Simulation summary

| Crystal | Case | Functional | Remark | Result |
|---|---|---|---|---|
| β-Si3N4(0001) with 6.0 F and 6.0 NH per nm² | ligand transfer F* + AlCl(CH3)2 → Cl* + AlF(CH3)2, which hands Cl to a top Si atom (originally bonded to 3 N and 1 F), 1.50 nm² cell | transition-state theory on r²SCAN+rVV10 | this method missed its lab check on barriers; a higher saddle may lie on the way | common logarithm of the reaction frequency per free site in s⁻¹ at 150 °C, gas supplied at 1 Torr -8.9; common logarithm of the reaction frequency per free site in s⁻¹ at 250 °C, gas supplied at 1 Torr -7.3; common logarithm of the reaction frequency per free site in s⁻¹ at 350 °C, gas supplied at 1 Torr -6.2; log10 k_ads→TS (s⁻¹) at 150 °C, adsorbed state as reactant -6.4; log10 k_ads→TS (s⁻¹) at 250 °C, adsorbed state as reactant -2.9; log10 k_ads→TS (s⁻¹) at 350 °C, adsorbed state as reactant -0.6 |
| OH-terminated α-cristobalite SiO2(101) with 4.9 OH nm⁻² as single silanols | reaction Zn-O-H* + ZnEt2 → Zn-O-ZnEt* + C2H6 (next cycle's ligand exchange; following O-H* + ZnMe2 → O-ZnMe* + CH4 and then O-ZnMe* + H2O → O-Zn(OH)* + CH4; the grafted Zn is bonded to one O and one OH of the surface), A_cell = 1.63 nm² | transition-state theory on HSE06-D3(BJ)//r²SCAN+rVV10 | r2SCAN+rVV10 missed its lab check on barriers; a barrierless path may exist; the reference surface relaxed to a lower form | log10 of the number of barrier crossings per second per free site from the gas at 1 Torr and 100 °C -5.6; log10 of the number of barrier crossings per second per free site from the gas at 1 Torr and 200 °C -4.2; log10 of the number of barrier crossings per second per free site from the gas at 1 Torr and 300 °C -3.3; log10 of the number of barrier crossings per second per free site from the gas at 1 Torr and 400 °C -2.7; log10 surface reaction rate constant (s⁻¹, from the adsorbed state, 100 °C) -2.0; log10 surface reaction rate constant (s⁻¹, from the adsorbed state, 200 °C) 1.1 |
| chlorinated α-Al2O3(0001) with surface densities of 5.1 nm⁻² terminal Cl and 5.1 nm⁻² bridging OH | reaction O-H* + AlCl3 → O-AlCl2* + HCl (first ligand exchange), A_cell = 1.37 nm² | transition-state theory on rev-vdW-DF2//r²SCAN+rVV10 | r2SCAN+rVV10 missed its lab check on barriers; a higher saddle may lie on the way | log10 of the number of barrier crossings per second per free site from the gas at 1 Torr and 100 °C -13.8; log10 of the number of barrier crossings per second per free site from the gas at 1 Torr and 200 °C -11.0; log10 of the number of barrier crossings per second per free site from the gas at 1 Torr and 300 °C -9.2; log10 of the number of barrier crossings per second per free site from the gas at 1 Torr and 400 °C -7.9; log10 surface reaction rate constant (s⁻¹, from the adsorbed state, 100 °C) -10.0; log10 surface reaction rate constant (s⁻¹, from the adsorbed state, 200 °C) -5.5 |
| Si(110), with one F on each top Si atom | etch step F2(g) → F (on a further Si) + F (on the site's neighbour Si), with the surface's Si-Si parted (the first reaction of F2 near the Si-Si chain bond of (*Si)(*SiF)2SiF), 1.25 nm² cell | transition-state theory on RPBE//r²SCAN+rVV10 | r2SCAN+rVV10 missed its lab check on barriers; a lower path may exist; another bond may react more easily | decadic logarithm of the barrier-crossing frequency per vacant site in s⁻¹ from the gas at 1 Torr and 25 °C -2.0; decadic logarithm of the barrier-crossing frequency per vacant site in s⁻¹ from the gas at 1 Torr and 250 °C 0.4; decadic logarithm of the barrier-crossing frequency per vacant site in s⁻¹ from the gas at 1 Torr and 600 °C 1.9 |
| 2×1-reconstructed clean Ge(001) | reaction SiF4(g) → SiF3* + F* (dissociative adsorption; the two halves go to the two atoms of one dimer) at whichever two nearby dimer atoms give the lowest path (bare Ge and bare Ge), in-plane supercell area 2.56 nm² | transition-state theory on r²SCAN+rVV10 | this method missed its lab check on barriers | log10 of the number of barrier crossings per second per free site from the gas at 1 Torr, 300 °C -2.4; log10 of the number of barrier crossings per second per free site from the gas at 1 Torr, 400 °C -1.8; log10 of the number of barrier crossings per second per free site from the gas at 1 Torr, 500 °C -1.3; log10 k_ads→TS (k in s⁻¹) at 300 °C 5.0; log10 k_ads→TS (k in s⁻¹) at 400 °C 5.9; log10 k_ads→TS (k in s⁻¹) at 500 °C 6.6 |
| β-ZrF4 (-111) surface | ligand transfer F* + Ga(CH3)3 → CH3* + GaF(CH3)2, which hands CH3 to a top Zr atom (originally bonded to 6 F), 1.80 nm² slab cell | transition-state theory on ωB97M-V//r²SCAN+rVV10 | r2SCAN+rVV10 missed its lab check on barriers; a higher saddle may lie on the way; a lower path may exist; the products lie above the transition state | common logarithm of the reaction frequency per free site in s⁻¹ at 150 °C, gas supplied at 1 Torr 0.3; common logarithm of the reaction frequency per free site in s⁻¹ at 250 °C, gas supplied at 1 Torr 0.1; common logarithm of the reaction frequency per free site in s⁻¹ at 350 °C, gas supplied at 1 Torr -0.1; log10 k_ads→TS (s⁻¹) at 150 °C, adsorbed state as reactant 5.6; log10 k_ads→TS (s⁻¹) at 250 °C, adsorbed state as reactant 6.6; log10 k_ads→TS (s⁻¹) at 350 °C, adsorbed state as reactant 7.3 |
| fluorinated m-ZrO2(-111) with 18.0 F/nm² | ligand transfer F* + In(CH3)3 → CH3* + InF(CH3)2, which hands CH3 to a top Zr atom (originally bonded to 5 F and 3 O), 1.33 nm² slab cell | transition-state theory on r²SCAN+rVV10 | this method missed its lab check on barriers; a lower path may exist; the products lie above the transition state; the starting site has a lower form; the surface is metastable, as it has a lower form | common logarithm of the reaction frequency per free site in s⁻¹ at 150 °C, gas supplied at 1 Torr 0.5; common logarithm of the reaction frequency per free site in s⁻¹ at 250 °C, gas supplied at 1 Torr 0.3; common logarithm of the reaction frequency per free site in s⁻¹ at 350 °C, gas supplied at 1 Torr 0.2; log10 k_ads→TS (s⁻¹) at 150 °C, adsorbed state as reactant 5.8; log10 k_ads→TS (s⁻¹) at 250 °C, adsorbed state as reactant 6.8; log10 k_ads→TS (s⁻¹) at 350 °C, adsorbed state as reactant 7.5 |
| clean GaAs(110) surface | reaction H2O(g) → OH* + H* (dissociative adsorption; OH goes to the Ga atom and H to the As atom) at two top atoms that face each other across a trough (bare Ga and bare As), in-plane supercell area 1.35 nm² | transition-state theory on ωB97M-V//r²SCAN+rVV10 | r2SCAN+rVV10 missed its lab check on barriers | log10 of the number of barrier crossings per second per free site from the gas at 1 Torr, 400 °C 1.4; log10 of the number of barrier crossings per second per free site from the gas at 1 Torr, 550 °C 1.6; log10 of the number of barrier crossings per second per free site from the gas at 1 Torr, 700 °C 1.8; log10 k_ads→TS (k in s⁻¹) at 400 °C 5.5; log10 k_ads→TS (k in s⁻¹) at 550 °C 6.9; log10 k_ads→TS (k in s⁻¹) at 700 °C 7.8 |